Computed values

LAK on r²SCAN geometries predicts that an O atom (bonded to 2 In and 1 Zn; 3.74 Å from the defect) at an O vacancy holding one H (charge -1; as H on metal; the missing O was bonded to 1 Ga and 3 Zn; nearest metals Ga at 1.7 Å, Zn at 1.8 Å, Zn at 2.1 Å, Ga at 3.7 Å and In at 3.7 Å) in amorphous InGaZnO4 of low density (4.75 g/cm³) (remark: such values missed their lab check; a learned potential made the glass; it may ionize in a larger cell; metals trap two of the electrons, and in HSE06 such forms are almost never as stable as charge +1) has a ¹⁷O NMR quadrupolar coupling parameter C_Q of 4.79 MHz.